With PBEsol on r2SCAN geometries, we obtain for the Os$_{C}$ defect in TaC (tantalum carbide) (Fm$\bar{3}$m) (remark: not checked against measurements) a solution energy (against bulk Os and diamond) of 6.87 eV.
Calculations on the Ru$_{Zr}$ defect in Pb$_2$ZrTiO$_6$ (lead zirconium titanium oxide) (R3m) (atoms exchanged with reservoirs of the pure elements) with DFT-HSE06 (remark: a hybrid suits this metal reservoir poorly; not checked against measurements) yield a formation energy with Fermi level in mid gap of 7.80 eV, a most stable charge with Fermi level in mid gap of 0.00 e, a formation energy with Fermi level at valence band top (charge +3) of 5.64 eV, a formation energy with Fermi level at valence band top (charge +2) of 5.90 eV, a formation energy with Fermi level at valence band top (charge +1) of 6.25 eV and a formation energy with Fermi level at valence band top (charge 0) of 7.80 eV.
Calculations on surface-bound Ni(CH$_3$NC(CH$_3$)NCH$_2$) on NiAl (100), Al-terminated with rev-vdW-DF2 yield a net Bader charge on the adsorbate of -3.07 e, a work function change on adsorption (one adsorbate per 1.0 nm²) of -0.73 eV and a highest harmonic wavenumber of the adsorbate of 3053 cm-1.
With binary-encounter-Bethe (BEB) theory on G0W0 levels//ωB97X-D3(BJ), we obtain for gaseous GaMe2(SMe) (name: (methanethiolato)dimethylgallium) (remark: not checked against measurements) a total electron-impact ionization cross section at 70 eV of 17.0 Å², a total electron-impact ionization cross section at 100 eV of 16.3 Å², a total electron-impact ionization cross section at 200 eV of 12.8 Å², a total electron-impact ionization cross section at 500 eV of 7.62 Å² and a total electron-impact ionization cross section at 1000 eV of 4.69 Å².
With harmonic transition-state theory on optB88-vdW//rev-vdW-DF2, we obtain for chd* → cyclo[CH$_2$CHCHCHCHCH]* + H* on Ir(111) at an Cl precoverage of 6.8 nm⁻² (1.03 nm² cell, chd: 1,3-cyclohexadiene) (remark: the same calculation in rev-vdW-DF2 missed its lab check on clean surfaces' barriers; the barrier may be too high, as the path starts above the reactants' lowest state; the layer rearranges into a higher form than its reference, and a lower one may exist; may be too fast, as any rise to the separated fragments isn't counted) a log10 of the forward rate constant in s⁻¹ (200 °C) of 6.4, a log10 of the forward rate constant in s⁻¹ (300 °C) of 7.6 and a log10 of the forward rate constant in s⁻¹ (400 °C) of 8.4.
Calculations on the reaction SiHBr3* → SiBr3* + H* on Si-terminated ZrSi2(021) (axes c < a < b) with rev-vdW-DF2 (remark: this method missed its lab check) yield an activation barrier from the adsorbed reactant of 0.09 eV and an energy of the transition state relative to the gas-phase reactant of -0.40 eV.
Calculations on polar Pca2₁ HfO$_2$ containing La on 6.25% of cation sites together with compensating O-site vacancies on 1.56% of O sites (-2% biaxial strain relative to the polar phase's (001) plane, lowest-energy orientation for this phase, one Hf$_{30}$La$_2$O$_{63}$ SQS cell) with DFT-PBEsol (remark: not checked against measurements) yield a calculated band gap (counting any defect levels) of 3.56 eV.
With DFT-r2SCAN, we obtain for an O atom (bonded to 3 Ga; 2.69 Å from the defect) at an O vacancy with one H 3.7 Å away (charge -1; as H on metal; the missing O was bonded to 1 In and 2 Ga; the metals nearest to the vacant site are In at 1.5 Å, In at 2.0 Å, In at 2.4 Å, In at 3.3 Å and Ga at 3.3 Å) in amorphous In-Ga-O with In:Ga = 1:1 (remark: not checked against measurements; a learned potential made the glass; it may ionize in a larger cell; metals trap two of the electrons, and in HSE06 such forms are almost never as stable as charge +1; without the cell's charged background, about 0.2 eV higher per unit of positive charge; with the core hole its sign may differ) an initial-state O 1s binding-energy shift (relative to its element's mean in the defect-free film) of 1.08 eV and an initial-state O 1s binding-energy shift (relative to the same atom without the defect) of 0.10 eV.
With rev-vdW-DF2//r2SCAN+rVV10, we obtain for the reaction GeCl2(g) + H* → GeHCl2* (insertion in a surface bond) at a surface Sn atom next to Ge on hydrogen-passivated germanium (001) surface with 2×1 periodicity (2.56 nm² supercell) (remark: not checked against measurements) an adsorption energy before reaction (negative if bound) of -0.71 eV and a reaction energy (from the separated reactants to the product) of -1.00 eV.
With r2SCAN+rVV10, we obtain for a surface O atom (bonded to H and Ga; accepting an H bond from N, donating an H bond to O; level with the adsorbate-free surface's top heavy atom) beside reacted SiMe3(NMe2) (turned into C5H16NSi (with H from the slab, with no bond to the surface)) on GaN(0001) with 75% OH and 25% H$_2$O on the top-layer Ga sites (adsorbate coverage of 0.95 per nm²) (remark: the slab has an unscreened polarization field; the surface is metastable, as it has a lower form; other products may be lower) a bond length O-H of 0.98 Å, a bond length O-Ga of 1.84 Å, a hydrogen-bond length from H to its acceptor (donated to O) of 1.82 Å and a hydrogen-bond length from H to its acceptor (accepted from N) of 1.58 Å.
With DFT-PBEsol, we obtain for Cu substituting for Al at the coincidence interface of RuAl(110) with O-terminated α-quartz SiO2(0001) (one solute atom per 1.26 nm², matched at 10:6 surface cells, rotated by 0°, SiO2 strained by 1.1% and -1%) (remark: the same calculation in r2SCAN missed its lab check; an idealized interface, with no sites tried inside the SiO2; the partner has distorted; the interface was relaxed in a higher electronic state; the conductor would break within itself first; the fracture surfaces are metastable; the bare oxygen-rich face may have a lower form) a Rice-Wang change in the work of separation per solute atom (negative if embrittling) (solute on the RuAl fracture surface) of -0.65 eV.
Calculations on Ge-for-Zr substitution in amorphous ZrB$_2$ (site-averaged) with RPBE on r2SCAN geometries (remark: not checked against measurements; a learned potential made the glass; some hops end in hardly any well; some hops differ from the host atom's; only 2 sites gave a value; sites were chosen for an easy hop of the host's atom) yield an activation energy of the vacancy hop relative to Zr's own (barrier difference less binding) of -0.88 eV.
Calculations on the gas-phase dissociative electron attachment e⁻ + CrO2H(NMe2) → CrO2(NMe2)⁻ + H with ωB97M-V//ωB97X-D3(BJ) (remark: not checked against measurements; unsure, as CCSD(T) disagrees; the double hybrid and the other functionals disagree) yield a thermochemical threshold energy at 0 K of 0.07 eV.
With r2SCAN with semicore states, we obtain for an O atom (bonded to 1 In and 3 Zn at 1.97 to 2.10 Å) in amorphous In-Zn-O with In:Zn = 1:2 (quenched sample no. 5, free of defects) (remark: such values missed their lab check; a learned potential made the glass) a quadrupole coupling C_Q of ¹⁷O of -1.62 MHz.
Calculations on the titanium-containing Σ = 5 (001) twist boundary in face-centred cubic Cu (solute in place of Cu, solute density per area 1.56 nm⁻²) with PBEsol + Landauer transport (remark: the same calculation in r2SCAN missed its lab check on pure metals' clean boundaries; what a magnetic solute adds depends strongly on the functional; the functionals differ on the solute's moment; may not be converged; its magnetic state is unsure) yield a specific resistance of one spin channel alone (spin up) of 0.835 fΩ m² and a specific resistance of one spin channel alone (spin down) of 0.835 fΩ m².
Calculations on a top Y atom (originally bonded to 8 F) carrying 2 Br (the surface has 2 F fewer) on YF$_3$(010) (1.66 nm² supercell) with r2SCAN+rVV10 yield a Bader charge of the Y atom of 2.38 e, a total Bader charge of the ligands of -1.43 e, an outward displacement of the Y atom of 0.03 Å, a length of the Y atom's shortest bond to the surface of 2.21 Å and a number of the Y atom's remaining bonds to the surface of 7.
Calculations on gaseous SnOF2 (name: difluorooxotin) with binary-encounter-Bethe (BEB) theory on G0W0 levels//ωB97X-D3(BJ) (remark: this method missed its lab check) yield a peak total electron-impact ionization cross section of 7.32 Å².
Calculations on the reaction GeCl3* → GeCl2* + Cl* (decomposition of an adsorbed fragment; the group's Cl moves to a surface Si atom that is two bonds from its site, and its Ge atom bonds to a surface Si atom that is two bonds from its site) at the two atoms of one dimer (Si-GeCl3 and Si-Cl) on otherwise uncovered silicon (001) surface with 2×1 periodicity (2.36 nm² supercell) with RPBE//r2SCAN+rVV10 (remark: not checked against measurements; the surface rearranged as it relaxed) yield a reaction energy (to the product, at the best site found) of -1.06 eV.
With r2SCAN+rVV10, we obtain for an F atom (bonded to C; one of 3 alike) of intact adsorbed CF4 on pristine (0001) facet of β-phase Si$_3$N$_4$ (adsorbate coverage of 0.67 per nm²) (remark: the surface is metastable, as it has a lower form; at best metastable, as a reacted form is lower) a bond length F-C of 1.30 Å and a height above the adsorbate-free surface's top heavy atom of 3.0 Å.
Calculations on Be on Ga's site next to Ge on Ga's site in beta-Ga2O3 (C2/m) (in its lowest form at each charge) with DD-r2SCAN (remark: the supercell may bias an open shell's anisotropy; not checked against measurements) yield a lowest principal value of the elastic dipole (positive if it expands the crystal) (charge +1, Fermi level at the valence band top) of -11.8 eV, a middle principal value of the elastic dipole (positive if it expands the crystal) (charge +1, Fermi level at the valence band top) of -9.7 eV and a highest principal value of the elastic dipole (positive if it expands the crystal) (charge +1, Fermi level at the valence band top) of -5.6 eV.
With DFT-r2SCAN, we obtain for an O atom (bonded to 1 In and 2 Ga; 2.84 Å from the defect) at an O vacancy holding one H (charge +1; as H on metal; the missing O was bonded to 2 Ga and 2 Zn; nearest metals Zn at 1.7 Å, Ga at 1.9 Å, Ga at 2.3 Å, Zn at 2.4 Å and Ga at 3.4 Å) in a-In–Ga–Zn–O with cation ratio In:Ga:Zn = 1:3:2 (remark: not checked against measurements; a learned potential made the glass; without the cell's charged background, about 0.2 eV higher per unit of positive charge; with the core hole its sign may differ) an initial-state O 1s binding-energy shift (relative to its element's mean in the defect-free film) of 0.24 eV and an initial-state O 1s binding-energy shift (relative to the same atom without the defect) of 0.11 eV.
Calculations on the Pd$_{C}$ defect in Mo$_2$C (molybdenum carbide) (Pbcn) (chemical potentials bounded by the elemental phases or spontaneous vacancy formation, competing compounds not considered) with RPBE on r2SCAN geometries (remark: not checked against measurements) yield a solution energy (Mo-rich, Pd from bulk Pd) of 4.88 eV and a solution energy (C-rich, Pd from bulk Pd) of 5.43 eV.
With DD-PBE0 on HSE06 geometries, we obtain for N on O's site next to Sn on In's site in bixbyite In2O3 (Ia-3) (charge +1, spin 1/2, on the In site with 6 O at a mean 2.18 Å, about C1 symmetry, nucleus: In with 5 O at 2.09 to 2.24 Å and 1 N at 2.51 Å, 2.51 Å from the atom with the most spin) a quadrupole coupling eQVzz/h of ¹¹⁵In of -155 MHz and a net spin on the atom (in its Voronoi cell) of 0.013 electrons.
Calculations on acidic H$_3$O⁺-promoted hydrolysis of Ge(OH)$_3$-GeH$_3$ in water breaking the Ge-Ge bond (cluster model of Ge) (microsolvated by 3 extra waters, 1 mol/L etchant, associative route) with ωB97M-V/SMD//B3LYP-D4 (remark: this method missed its lab check; probably too high, as the hydronium must stay beside the bond) yield an electronic energy of the reactant complex relative to the separated reactants of -47.8 kJ/mol, an electronic energy of the first transition state relative to the separated reactants (Ge-O forms and H transfer) of -18.7 kJ/mol, an electronic energy of the first intermediate relative to the separated reactants (adduct) of -38.2 kJ/mol, an electronic energy of the second transition state relative to the separated reactants (Ge-Ge breaks and 2 H transfers) of 135.9 kJ/mol, an electronic energy of the second intermediate relative to the separated reactants (with the bond broken and a new group on the center) of 134.1 kJ/mol and an electronic energy of the third transition state relative to the separated reactants (2 H transfers) of 139.1 kJ/mol.
With r2SCAN+rVV10, we obtain for the reaction Ta-N + HBr → Ta-Br + H-N of one molecule with one Ta-N bond in Ta$_3$N$_5$ glass (one bond chosen for a low-lying TS, d(Ta–N) = 2.06 Å, ∠Ta–N–Ta = 103° and 119° from this bond, 6 N on the attacked Ta, 3 Ta on the leaving N) (remark: a learned potential made the glass; other bonds change too; the molecule falls apart with no barrier; the attacked bond doesn't fully break) a zero-point correction to the reaction energy (from the free gas and the empty glass) of 0.17 eV.
Calculations on the Cu$_{i}$ defect in Al$_2$SbAs (P$\bar{4}$m2) (ordered compound, μ$_i$ set to the pure elements) with rev-vdW-DF2 with HSE06 band edges (remark: a lower state may be missing; not checked against measurements) yield a formation energy with Fermi level in mid gap of 1.16 eV and a most stable charge with Fermi level in mid gap of 1 e.
Calculations on a F$_{C}$-Sc$_{Si}$ pair in 4H-SiC (P6$_3$mc) (4H polytype, charge +1, spin 1/2, on the hexagonal site of C and the quasi-cubic site of Si, about Cs symmetry, nucleus: Si with 4 C at 1.87 to 1.90 Å, 2.89 Å from the atom with the most spin) with DFT-HSE06 yield a net spin on the atom (in its Voronoi cell) of 0.029 electrons, a net s spin on the atom (in its PAW sphere) of 0.004 electrons, a net p spin on the atom (in its PAW sphere) of 0.008 electrons and a net d spin on the atom (in its PAW sphere) of 0.006 electrons.
With LAK on r2SCAN geometries, we obtain for an O atom (bonded to 2 Ga and 1 Zn; 3.83 Å from the defect) at an O vacancy (charge 0; the missing O was bonded to 3 Ga; nearest metals Ga at 1.5 Å, Ga at 1.5 Å, Ga at 2.0 Å, Ga at 3.2 Å and Zn at 3.3 Å) in amorphous Ga-Zn-O with Ga:Zn = 5:1 (remark: such values missed their lab check; a learned potential made the glass; the sign means little, as η is near 1) a quadrupole coupling C_Q of ¹⁷O of -5.27 MHz.
With r2SCAN-D4/SMD//B3LYP-D4, we obtain for the aqueous cleavage of the Si-Si bond of SiH(OSiH3)2-SiH3 (a cluster model of silicon's native oxide) by OH⁻ with N(CH3)4⁺ (3 additional explicit water molecules, 1 M preassociated etchant, associative pathway) (remark: this method missed its lab check) a Gibbs energy of the reactant complex relative to the separated reactants (25 °C) of 27.8 kJ/mol, a Gibbs energy of the first transition state relative to the separated reactants (Si-O forms and H transfer, 25 °C) of 27.1 kJ/mol, a Gibbs energy of the first intermediate relative to the separated reactants (adduct, 25 °C) of -4.9 kJ/mol, a Gibbs energy of the second transition state relative to the separated reactants (Si-Si breaks, 25 °C) of 6.9 kJ/mol, a Gibbs energy of the second intermediate relative to the separated reactants (with the bond broken and a new group on the center, 25 °C) of -19.5 kJ/mol and a Gibbs energy of the third transition state relative to the separated reactants (H transfer, 25 °C) of -29.5 kJ/mol.
Calculations on the N$_{O}$ defect in anatase TiO$_2$ (I4$_1$/amd) (spin magnetic moments of 1 and 0 μB in charge states 0 and -1, respectively) with DFT-HSE06 (remark: one charge is never the lowest (negative U); such values missed their lab check) yield a relaxation energy (charge 0, from the geometry of charge -1) of 1.13 eV, a Huang Rhys factor (charge 0, from the geometry of charge -1) of 20, an effective phonon energy (charge 0, along the 0/-1 configuration coordinate) of 51 meV, a relaxation energy (charge -1, from the geometry of charge 0) of 1.18 eV, a Huang Rhys factor (charge -1, from the geometry of charge 0) of 19 and an effective phonon energy (charge -1, along the 0/-1 configuration coordinate) of 56 meV.
Calculations on N on O's site near the interface of amorphous HfO2 on amorphous In3GaZn2O8 (6.4 Å into the amorphous In3GaZn2O8 from interface 1, at a site bonded to 1 Ga + 2 In + 1 Zn) with TASK (remark: one site in one model; shallow levels aren't counted; includes a wider rearrangement of the stack; a more oxidized form may be more stable; its depth differs with its charge) yield a stable charge with the Fermi level at the VBM of amorphous In3GaZn2O8 of 5 e and a stable charge with the Fermi level at the CBM of amorphous In3GaZn2O8 of -1 e.
Calculations on W on Hf's site next to a vacancy of O in monoclinic HfO2 (P21/c) (charge +2, spin 1, on the O site with 3 Hf at a mean 2.08 Å, about C1 symmetry, nucleus: Hf with 7 O at 2.04 to 2.35 Å, 3.48 Å from the atom with the most spin) with r2SCAN on HSE06 geometries (remark: hardly checked against measurements for such a metal; the isotropic part lacks core polarization) yield an isotropic ¹⁷⁷Hf hyperfine coupling a of 12.7 MHz and an axial ¹⁷⁷Hf hyperfine coupling b (A∥ = a + 2b) of 0.56 MHz.